Calculated properties

| Crystal | Symmetry | Functional | Bulk modulus [GPa] |
|---|---|---|---|
| ReNi5 | Cmmm | PBEsol | 259 |
| tetragonal Ag2 Au1 In1 | P4/mmm | PET-OMAD-S (machine-learned potential) | 100 |
| tetragonal Mg2 Ni2 Y1 | I4/mmm | HSE06 | 74 |
| monoclinic Li2 Mg1 Se2 Sn1 Te2 | C2 | PBEsol | 30 |
| tetragonal Ba1 F4 Pb1 | P4/mmm | PBEsol | 70 |
| TaTiGe | Fmmm | PET-MAD-S 1.6 (machine-learned potential) | 155 |
| cubic In1 Pd7 | Fm$\bar{3}$m | PET-MAD-S 1.6 (machine-learned potential) | 156 |
| tetragonal Co4 La1 Lu3 Si4 | I4mm | PET-OMat-S (machine-learned potential) | 84 |
| trigonal Al2 Ru3 Sn1 | P$\bar{3}$m1 | MACE-MPA-0 (machine-learned potential) | 191 |
| orthorhombic Au1 Pd1 Rh1 Zr1 | Pmmm | PBEsol | 206 |
| rhombohedral zinc silicon nitride | R$\bar{3}$m | PBEsol | 251 |
| monoclinic Ga1 In1 Mg4 N8 Nb2 | Pm | MACE-MPA-0 (machine-learned potential) | 120 |
| hexagonal Al1 Ga1 N2 Sc4 | P$\bar{6}$m2 | PET-OMat-S (machine-learned potential) | 97 |
| monoclinic Ca1 O7 Ti2 Zr1 | C2 | MACE-MPA-0 (machine-learned potential) | 120 |
| Sc2ZrAlN | P4/mmm | MACE-MPA-0 (machine-learned potential) | 111 |
| tetragonal Ca1 Ge2 Rh2 Sr1 | P4mm | PET-OMat-S (machine-learned potential) | 47 |